Simulation summary

Compound  Symmetry  System  Method  Remark  Isotropic ¹³C hyperfine coupling constant [MHz]  Anisotropic ¹³C HFC A_aniso (A∥ = A_iso + 2A_aniso) [MHz]
4H-SiC  P63mc  interstitial N, 4H polytype, charge 0, spin 1/2, about Cs symmetry, nucleus: C with 4 Si at 1.85 to 1.90 Å, 2.78 Å from the atom with the most spin, mean of 4 alike  r2SCAN on HSE06 geometries  in a test radical the isotropic part was over 25% off the all-electron value  18.2  2.82